Computed values

r²SCAN run on amorphous InGaZnO4 quenched at 3 K/ps, In atom (with a share of the trapped electrons; neighbours O at 2.08, 2.22 and 2.28 Å; nearest metal Zn at 2.75 Å; 3.24 Å from the defect) at interstitial H (charge -1; as a hydroxyl; nearest metals Zn at 2.5 Å, Zn at 2.6 Å, Ga at 2.7 Å, Zn at 2.8 Å and Ga at 3.2 Å) (remark: a learned potential made the glass; metals trap two of the electrons, and in HSE06 such forms are almost never as stable as charge +1; includes a lasting rearrangement of the glass) finished: gain of s electrons in the atom's sphere (relative to the same atom without the defect) = 0.18
r2SCAN+rVV10 run on a rearranged form of amorphous SiO2 with free OH, after adsorbing 0.7 HCl per nm², 1.45 nm² cell (remark: a rebuilt layer, which a real surface needn't reach; one patch of a glass that a learned potential made) finished: number of broken back bonds in the cell = 2
HSE06-D3//r2SCAN+rVV10 run on GeH4 adsorption on clean Ia-3 In2O3(111), adsorbed as the whole molecule, 0.56 per square nanometre (remark: not checked against measurements; at best metastable, as a reacted form is lower in r2SCAN+rVV10) finished: adsorption energy (negative if bound) = -0.50 eV
r2SCAN+rVV10 run on GaN(0001), with OH on three in four of the top Ga atoms and H2O on the rest, after adsorbing 1.9 HCl per nm², removal of one surface atom as NH3(g), 1.05 nm² cell (remark: not checked against measurements; a rebuilt layer, which a real surface needn't reach; an upper bound; the polar slab has an unscreened field; the starting surface has a lower form) finished: removal energy (at the easiest site found, with any ligands taken from the surface) = 1.23 eV
r2SCAN+rVV10 run on non-crystalline Si3N4 with 4.3 surface NH2 and 4.3 surface NH per square nanometer, dichlorobis(cyclopentadienyl)hafnium adsorbed on a full inhibitor layer of acetic acid (bound by AcOH + NH2* → C2H3O2* + NH3; 4.3 per nm²), 1.16 nm² supercell (remark: one patch of a glass that a learned potential made; the slab has a lower form) finished: shortest distance from the molecule's Cl to an inhibitor's H = 2.72 Å, height of the precursor's Hf above the undisturbed layer's top heavy atom = 1.6 Å, net Bader charge of the adsorbed molecule = 0.02 e
ωB97M-V/SMD//B3LYP-D4 run on aqueous Si-N bond scission in Si(NHSiH3)3-NH2 (a cluster representing silicon nitride) by H3PO4 in the presence of H3O⁺, associative route in 1 M pre-associated etchant with 3 extra explicit solvent waters (remark: this method missed its lab check; ωB97M-V's Si-N barriers are far below those from measured etch rates) finished: Gibbs energy barrier at 25 °C (largest rise from the reactants or any minimum reached first) = 16.3 kJ/mol, log10 of the Eyring rate per bond in s⁻¹ (25 °C, 1 mol/L of preassociated etchant) = 9.9
rev-vdW-DF2 run on Rh(CH3NC(CH3)NCH2) adsorbed on Al/Rh-terminated RhAl(110) (remark: this method missed its lab check) finished: formation energy (against Rh(s), CH4(g), NH3(g) and H2(g)) = 4.56 eV
PBEsol ΔSCF on r2SCAN+rVV10 geometries run on bare monoclinic HfO2(-111), C atom (bonded to 3 H and C) of intact adsorbed EtSH, coverage 0.76 per nm² (remark: not checked against measurements; at best metastable, as a reacted form is lower) finished: core-level C 1s binding-energy shift (relative to C bonded to 3 H and C in gaseous EtSH) = -0.74 eV
HSE06 ΔSCF on r2SCAN geometries run on diamond-cubic Ge, Zn interstitial defect, at the measured lattice, charge +2, atom: Ge with 4 Ge at 2.47 to 2.52 Å and 1 Zn at 2.56 Å, 2.6 Å from the defect (remark: such values missed their lab check; one k-point can split like atoms by about 0.3 eV; less sure, as charge may have moved towards the hole) finished: core-level Ge 2p binding-energy shift (relative to the perfect crystal) = 0.64 eV
ωB97M-V//ωB97X-D3(BJ) run on the gas-phase dissociation CoH(CO)3 → Co(CO)3 + H (remark: not checked against measurements; unsure, as CCSD(T) disagrees; the double hybrid and the other functionals disagree) finished: bond dissociation energy at 0 K = 2.22 eV
CCSD(T)//ωB97X-D3(BJ) run on the gas-phase dissociative electron attachment e⁻ + SnCl2Br → SnClBr⁻ + Cl (remark: not checked against measurements) finished: thermochemical threshold energy at 0 K = 0.17 eV
PBE0-D3(BJ)/SMD//B3LYP-D4 run on Si–Si bond scission in Si(OH)3-SiH3 (Si cluster model) by aqueous HF in the presence of HCl, associative route in 1 M pre-associated etchant with 3 extra explicit solvent waters (remark: this method missed its lab check; the change with temperature is unreliable) finished: log10 of the Eyring rate per bond in s⁻¹ (80 °C, 1 mol/L of preassociated etchant) = -2.8
transition-state theory on rev-vdW-DF2//r2SCAN+rVV10 run on hydroxylated m-ZrO2(-111) with 4.5 bridging OH/nm², tricarbonyl(trimethylenemethane)ruthenium adsorbed on a full inhibitor layer of acetic acid (bound by AcOH + OH* → C2H3O2* + H2O; 4.5 per nm²), less one molecule per cell,, in-plane cell area 1.33 nm², pressure of the gas 10 Pa (remark: not checked against measurements; with estimated vibrations) finished: log10 of the equilibrium fractional coverage by the intact molecule, ignoring reactions (250 °C) = -7.4
detailed balance with unit sticking on rev-vdW-DF2 run on Si-terminated MoSi2(10-11) slab (hexagonal bulk structure) with MoF5 adsorbed (remark: this method missed its lab check on binding energies; the surface itself rearranges) finished: log10 of the desorption rate constant in s⁻¹ (200 °C) = -5.1, log10 of the desorption rate constant in s⁻¹ (300 °C) = -0.9, log10 of the desorption rate constant in s⁻¹ (400 °C) = 2.0
PBEsol ΔSCF on r2SCAN+rVV10 geometries run on adsorbate-free Ta (110) facet, surface Ta atom (bonded to 10 Ta, and to Cl of the adsorbate; level with the adsorbate-free surface's top heavy atom; one of 2 alike) beside reacted HCl (split into Cl (on Ta) and H (on Ta)), adsorbed at an areal density of 0.81/nm² (remark: other products may be lower) finished: core-level Ta 4f7/2 binding energy (from the Fermi level, calibrated to one measured line) = 22.04 eV, core-level Ta 4f7/2 binding-energy shift (relative to the substrate's own line) = 0.48 eV
r²SCAN run on rhombohedral Al2O3 in R-3c, corundum structure, uniaxial tension along [10-10], all other stress components relaxed finished: lowest phonon frequency (over a small supercell's wavevectors without the translations, negative if imaginary, at 10% tensile strain) = 5.63 THz
rev-vdW-DF2 run on interstitial tungsten atom inside an isolated WS2 monolayer (2H polytype) with both in-plane lattice constants expanded by 2% (remark: the same atoms are lower as another defect; such values missed their lab check) finished: transition level above valence band (+1/0) = -0.03 eV, transition level below conduction band (+1/0) = 1.48 eV, transition level relative to the vacuum level (+1/0) = -5.89 eV
HISS run on Si• with Ge, O and Si back bonds near the interface of HfO2/SiO2 on Si0.75Ge0.25(001) coherently strained to Si, 0.6 Å into the Si0.75Ge0.25 from interface 1, the upper (001) face of Si0.75Ge0.25 against SiO2, total charge 0, reaction: Si-H → H in one of that atom's back bonds (remark: one path at one site in one model; the same calculation in HSE06 missed its lab check) finished: forward barrier = 2.43 eV, reverse barrier = 0.07 eV, reaction energy (final less initial state) = 2.36 eV
r2SCAN on HSE06 geometries run on 4H-SiC in P63mc, Ni on Si's site, 4H polytype, charge -1, spin 3/2, on the hexagonal site of Si, about C3v symmetry, nucleus: Si with 4 C at 1.88 to 1.89 Å, 6.17 Å from the atom with the most spin, mean of 3 alike finished: net spin on the atom (in its Voronoi cell) = 0.003 electrons
rev-vdW-DF2//r2SCAN+rVV10 run on (110)-oriented silicon in which every top surface atom carries one H atom, etch step (*Si)(*SiH)2SiH + HF(g) → (*Si)(*SiH)2SiF + H2(g) (HF replacing H), 1.25 nm² surface cell (remark: not checked against measurements) finished: adsorption energy before reaction (negative if bound) = -0.12 eV, reaction energy (from the separated reactants to the separated products) = -0.98 eV, reaction energy (from the separated reactants to the adsorbed products, before desorption) = -1.02 eV, desorption energy of the gaseous product = 0.04 eV
a collision-limit estimate on ωB97M-V//PBE0-D3(BJ) run on gas-phase reaction Zr(NMe2)(OH)3 → Zr(NMe2)(OH)2 + OH (remark: not checked against measurements) finished: log10 of an upper bound on the high-pressure rate constant in s⁻¹ (200 °C) = -40.3, log10 of an upper bound on the high-pressure rate constant in s⁻¹ (300 °C) = -30.4, log10 of an upper bound on the high-pressure rate constant in s⁻¹ (400 °C) = -23.4
optB88-vdW//rev-vdW-DF2 run on CO2* → CO* + O* on Ru(10-15) precovered with 8.9 O/nm², surface cell area 1.35 nm² (remark: the same calculation in rev-vdW-DF2 missed its lab check on clean surfaces' barriers; the barrier may be too high, as the path starts above the reactants' lowest state; the layer rearranges into a higher form than its reference, and a lower one may exist; the search may have missed a lower arrangement of the layer; it binds differently on the clean surface) finished: energy of the transition state less that on the clean surface, both relative to the gas = 1.21 eV
a collision-limit estimate on CCSD(T)//PBE0-D3(BJ) run on the gas-phase reaction Al(NH2)2(NMe2) → Al(NH2)2 + NMe2 (remark: not checked against measurements) finished: log10 of an upper bound on the high-pressure rate constant in s⁻¹ (200 °C) = -23.7, log10 of an upper bound on the high-pressure rate constant in s⁻¹ (300 °C) = -16.2, log10 of an upper bound on the high-pressure rate constant in s⁻¹ (400 °C) = -11.0
DD-RSH-CAM run on wurtzite AlN, Nb on the Al site finished: distance from the Nb atom to its nearest neighbour, N (charge -1) = 2.09 Å, displacement of the Nb atom from the lattice site (charge -1) = 0.20 Å, distance from the Nb atom to its nearest neighbour, N (charge -2) = 2.11 Å, displacement of the Nb atom from the lattice site (charge -2) = 0.22 Å